When the reaction O-[C3H9Si]* + MoOF4 → O-MoOF3* + [C3H9Si]F at a full inhibitor layer of (dimethylamino)trimethylsilane (bound by SiMe3(NMe2) + H* → SiC3H9* + C2H7N; 2.8 per nm²), less one molecule per cell, on amorphous SiO2 with 4.1 OH per nm² (1.45 nm² cell, gas at 10 Pa) is calculated with transition-state theory on optB88-vdW//r2SCAN+rVV10 (remark: not checked against measurements; one patch of a glass that a learned potential made; the slab has a lower form; with estimated vibrations), the log10 of the site-normalized net reaction rate in s⁻¹ at 250 °C, with competing channels neglected is -8.2, the log10 of the site-normalized net reaction rate in s⁻¹ at 400 °C, with competing channels neglected is -6.4 and the log10 of the site-normalized net reaction rate in s⁻¹ at 550 °C, with competing channels neglected is -5.2. When the reaction Ru(dmbd)(CO)3 → C9H9O3Ru* + H* (by C-H scission; Ru(dmbd)(CO)3 = tricarbonyl(2,3-dimethylbutadiene)ruthenium) at a full inhibitor layer of butanethiol (bound by BuSH → C4H9S* + ½ H2; 5.7 per nm²) on clean ruthenium (0001) surface (1.57 nm² cell, gas at 10 Pa) is calculated with transition-state theory on optB88-vdW//r2SCAN+rVV10 (remark: not checked against measurements; a structure isn't fully relaxed; from a constrained structure, not a true saddle; the final products' energy is unknown; with estimated vibrations), the log10 of the site-normalized net reaction rate in s⁻¹ at 150 °C, with competing channels neglected is -78.0, the log10 of the site-normalized net reaction rate in s⁻¹ at 250 °C, with competing channels neglected is -63.7 and the log10 of the site-normalized net reaction rate in s⁻¹ at 350 °C, with competing channels neglected is -53.9. We ran transition-state theory on optB88-vdW//r2SCAN+rVV10 on the reaction N-H* + BuCCH → N-(BuCCH·H)* (BuCCH = 1-hexyne) on a-Si3N4 slab terminated by NH2 (4.3 nm⁻²) and NH (4.3 nm⁻²) (1.16 nm² cell, gas at 10 Pa) (remark: r2SCAN+rVV10 missed its lab check on sticking probabilities; its edge-sharing tetrahedra may be unusually reactive; one patch of a glass that a learned potential made; the slab has a lower form; with estimated vibrations) and found that its log10 of the site-normalized net reaction rate in s⁻¹ at 150 °C, with competing channels neglected is -12.3, its log10 of the site-normalized net reaction rate in s⁻¹ at 250 °C, with competing channels neglected is -10.3, its log10 of the site-normalized net reaction rate in s⁻¹ at 350 °C, with competing channels neglected is -8.8 and its log10 of the site-normalized net reaction rate in s⁻¹ at 450 °C, with competing channels neglected is -7.8. We ran transition-state theory on r2SCAN+rVV10 on the reaction [C4H7O]* + MoO2Cl2 → Cl* + [C4H7O]MoO2Cl* at a full inhibitor layer of butanal (bound by butanal → C4H7O* + ½ H2; 4.0 per nm²) on bare W(110) (1.48 nm² cell, gas at 10 Pa) (remark: not checked against measurements; a higher saddle may lie on the way; the product can fall back, so it assumes a further step that takes 1 s; with estimated vibrations) and found that its log10 of the site-normalized net reaction rate in s⁻¹ at 250 °C, with competing channels neglected is -0.8, its log10 of the site-normalized net reaction rate in s⁻¹ at 400 °C, with competing channels neglected is -3.2 and its log10 of the site-normalized net reaction rate in s⁻¹ at 550 °C, with competing channels neglected is -5.2.